| Crystal | Symmetry | System | Functional | Remark | Result |
|---|---|---|---|---|---|
| tetragonal BiBrO | P4/nmm | -0.75% [100] uniaxial strain | r2SCAN+D3(BJ) | doubtful | directionally averaged hole effective mass (harmonic mean) 1.000 m_0 |
| monoclinic InN4Sc2Y | P2/m | - | DFT (PBE) | - | theoretical VBM–CBM gap 0.8 eV |
| rhombohedral ordered Ge0.75Si0.25 | R3m | - | GFN1-xTB (tight binding) | - | volume 24 Å^3/atom |
| Nb2CS | P63/mmc | on the lattice of Zr2CS | DFT (PBEsol) | doubtful | D(E) averaged from about 0.2 eV below to about 0.2 eV above E_F 0.479 states/eV per atom |
| PbBi2ZrO6 | R3 | R3 order with 20% unlike pairs | SevenNet-0+D3(BJ) (machine-learned potential) | - | volume 16 Å^3/atom |
| tetragonal PbSn | I-4m2 | - | optB88-vdW | - | min. optical phonon freq. at Γ (imag. as negative) 28.03 cm⁻¹ |
| SbNbN2Cl2 | R3m | +4.5% shear strain between [1-100] and [0001] | optB88-vdW | - | strain-induced change in total energy 1.542 meV atom⁻¹; shear stress 0.650 GPa |
| SnSi5C4Ge2 | R3 | - | DFT (PBEsol) | - | conduction-band effective mass 0.35 m_0 |